Relaxed structures from a DFT study of interstitial C at the Σ9 (221)[1-10] symmetric tilt grain boundary in fluorite CoSi2

They can include metastable forms and reference structures, such as a clean host or a free molecule. Learned potentials proposed many of the starting structures, and made any amorphous part.

A slab (84 Co and 168 Si atoms), relaxed in r2SCAN with the first 42 atoms held:
252
Lattice="11.276 0 0 0 11.276 0 0 0 37.57" pbc="T T F"
Si 0.838 6.887 16.794
Si 4.597 6.887 16.794
Si 8.356 6.887 16.794
Si 2.748 1.218 16.913
Si 6.507 1.218 16.913
Si 10.266 1.218 16.913
Co 0.875 2.453 17.428
Co 4.633 2.453 17.428
Co 8.392 2.453 17.428
Si 2.754 3.601 17.701
Si 6.513 3.601 17.701
Si 10.271 3.601 17.701
Si 0.875 9.292 17.97
Si 4.634 9.292 17.97
Si 8.392 9.292 17.97
Co 2.731 10.625 18.199
Co 6.49 10.625 18.199
Co 10.249 10.625 18.199
Si 0.838 0.519 18.541
Si 4.596 0.519 18.541
Si 8.355 0.519 18.541
Si 1.045 6.157 19.025
Si 4.804 6.157 19.025
Si 8.562 6.157 19.025
Co 2.91 4.987 19.367
Co 6.669 4.987 19.367
Co 10.427 4.987 19.367
Si 1.008 3.654 19.596
Si 4.766 3.654 19.596
Si 8.525 3.654 19.596
Si 2.888 9.239 19.865
Si 6.646 9.239 19.865
Si 10.405 9.239 19.865
Co 1.008 8.091 20.138
Co 4.767 8.091 20.138
Co 8.525 8.091 20.138
Si 2.893 6.856 20.653
Si 6.652 6.856 20.653
Si 10.41 6.856 20.653
Si 1.044 1.249 20.772
Si 4.803 1.249 20.772
Si 8.562 1.249 20.772
Si 2.747 5.024 6.491
Si 6.506 5.024 6.491
Si 10.264 5.024 6.491
Co 0.867 6.327 6.803
Co 4.626 6.327 6.803
Co 8.384 6.327 6.803
Si 2.747 7.515 7.315
Si 6.506 7.515 7.315
Si 10.264 7.515 7.315
Si 0.867 1.931 7.374
Si 4.625 1.932 7.374
Si 8.384 1.931 7.374
Co 2.745 3.149 7.701
Co 6.504 3.149 7.701
Co 10.263 3.149 7.701
Si 0.866 4.425 8.098
Si 4.625 4.425 8.098
Si 8.383 4.425 8.098
Si 2.745 10.045 8.156
Si 6.504 10.045 8.155
Si 10.263 10.045 8.155
Co 0.866 11.248 8.526
Co 4.624 11.248 8.526
Co 8.383 11.248 8.526
Si 6.504 1.25 8.993
Si 10.262 1.25 8.993
Si 2.745 1.25 8.993
Si 0.868 6.908 9.006
Si 4.627 6.908 9.006
Si 8.385 6.908 9.006
Co 2.747 8.148 9.487
Co 6.506 8.147 9.487
Co 10.264 8.148 9.487
Si 2.745 3.778 9.894
Si 6.504 3.778 9.894
Si 10.262 3.777 9.894
Si 0.866 9.398 9.897
Si 4.625 9.398 9.897
Si 8.384 9.398 9.897
Co 0.865 5.031 10.329
Co 4.624 5.031 10.329
Co 8.382 5.031 10.329
Si 0.863 0.62 10.74
Si 4.622 0.62 10.74
Si 8.38 0.62 10.74
Si 2.743 6.264 10.802
Si 6.502 6.264 10.802
Si 10.26 6.264 10.802
Co 2.741 1.88 11.198
Co 6.5 1.88 11.198
Co 10.259 1.88 11.197
Si 0.861 3.137 11.651
Si 4.62 3.137 11.651
Si 8.378 3.137 11.652
Si 2.74 8.77 11.697
Si 6.499 8.77 11.697
Si 10.257 8.77 11.697
Co 0.861 10.028 12.105
Co 4.62 10.028 12.105
Co 8.379 10.028 12.105
Si 2.74 0.001 12.517
Si 6.499 0.001 12.517
Si 10.258 0.001 12.517
Si 0.86 5.641 12.553
Si 4.618 5.641 12.553
Si 8.377 5.641 12.553
Co 2.738 6.886 13.025
Co 6.497 6.887 13.025
Co 10.255 6.886 13.025
Si 2.738 2.519 13.41
Si 6.496 2.519 13.41
Si 10.255 2.519 13.409
Si 0.857 8.155 13.439
Si 4.615 8.155 13.439
Si 8.374 8.155 13.439
Co 0.856 3.772 13.885
Co 4.615 3.772 13.885
Co 8.373 3.772 13.885
Si 0.859 10.637 14.316
Si 4.617 10.638 14.316
Si 8.376 10.637 14.316
Si 2.734 5.017 14.364
Si 6.492 5.017 14.365
Si 10.251 5.017 14.364
Co 2.738 0.627 14.717
Co 6.497 0.627 14.717
Co 10.255 0.627 14.717
Si 0.858 1.861 15.167
Si 4.616 1.861 15.167
Si 8.375 1.861 15.167
Si 2.726 7.503 15.214
Si 6.485 7.503 15.214
Si 10.244 7.503 15.214
Co 0.851 8.763 15.686
Co 4.61 8.763 15.686
Co 8.369 8.763 15.686
Si 2.732 10.016 16.049
Si 6.491 10.016 16.049
Si 10.25 10.016 16.049
Si 0.854 4.339 16.059
Si 4.613 4.339 16.059
Si 8.371 4.339 16.059
Co 2.722 5.629 16.665
Co 6.48 5.629 16.666
Co 10.24 5.628 16.665
Co 2.92 11.267 20.898
Co 6.681 11.267 20.895
Co 10.439 11.266 20.898
Si 2.908 4.377 21.516
Si 6.67 4.375 21.517
Si 10.427 4.378 21.519
Si 1.032 9.976 21.514
Si 4.789 9.978 21.504
Si 8.549 9.976 21.506
Co 1.033 3.126 21.878
Co 4.791 3.124 21.876
Co 8.552 3.125 21.882
Si 2.917 1.863 22.355
Si 6.677 1.865 22.351
Si 10.437 1.863 22.353
Si 1.026 7.502 22.403
Si 4.787 7.495 22.396
Si 8.546 7.496 22.4
Co 2.906 6.266 22.846
Co 6.669 6.26 22.847
Co 10.426 6.265 22.852
Si 4.787 5 23.237
Si 2.916 10.657 23.205
Si 6.673 10.655 23.2
Si 10.431 10.653 23.203
Si 1.03 5 23.259
Si 8.551 4.996 23.265
Co 1.036 9.413 23.697
Co 4.795 9.403 23.672
Co 8.553 9.407 23.679
Si 1.035 2.515 24.123
Si 4.796 2.519 24.12
Si 8.559 2.514 24.129
Si 2.913 8.152 24.166
Si 6.676 8.15 24.157
Si 10.431 8.152 24.167
Co 10.436 1.247 24.542
Co 2.916 1.253 24.546
Co 6.676 1.253 24.541
Si 1.038 0.001 25.038
Si 8.557 0 25.009
Si 2.905 5.647 25.045
Si 6.685 5.628 25.043
Si 4.796 11.274 24.999
Si 10.433 5.639 25.055
Co 4.788 4.4 25.442
Co 1.038 4.383 25.467
Co 8.561 4.376 25.483
Si 2.907 3.124 25.89
Si 6.679 3.127 25.878
Si 10.44 3.121 25.89
Si 4.8 8.748 25.894
Si 1.04 8.783 25.932
Si 8.556 8.766 25.91
Co 2.917 7.513 26.384
Co 6.682 7.496 26.369
Co 10.438 7.517 26.381
Si 2.915 0.631 26.757
Si 6.681 0.631 26.758
Si 10.437 0.614 26.754
Si 1.036 6.246 26.835
Si 8.566 6.248 26.847
Si 4.798 6.259 26.84
Co 4.798 10.632 27.206
Co 8.556 10.663 27.231
Co 1.049 10.678 27.277
Si 4.784 3.771 27.578
Si 1.044 3.749 27.668
Si 8.57 3.746 27.695
Si 2.918 9.397 27.687
Si 6.685 9.395 27.652
Si 10.443 9.402 27.689
Co 2.936 2.501 28.127
Co 6.642 2.526 28.099
Co 10.467 2.47 28.096
Si 4.815 1.193 28.476
Si 8.532 1.271 28.541
Si 1.048 1.252 28.635
Si 2.926 6.891 28.586
Si 6.679 6.871 28.576
Si 10.44 6.89 28.587
Co 1.041 5.587 29.057
Co 4.789 5.582 29.068
Co 8.581 5.604 29.075
Si 4.823 10.045 29.427
Si 8.546 10.052 29.444
Si 2.886 4.436 29.52
Si 6.722 4.441 29.49
Si 10.447 4.38 29.466
Si 1.038 10.084 29.492
Co 4.809 3.129 29.797
Co 6.679 8.777 29.844
Co 2.895 8.808 29.91
Co 10.469 8.797 29.91
Si 1.046 7.522 30.182
Si 4.797 7.577 30.181
Si 8.567 7.581 30.206
Si 2.913 1.818 30.282
Si 6.718 1.869 30.315
Si 10.313 1.96 30.259
Co 4.801 0.713 30.711
Co 8.573 0.693 30.762
Si 6.678 10.672 31.045
Si 3.103 10.612 31.125
Si 10.316 10.635 31.097
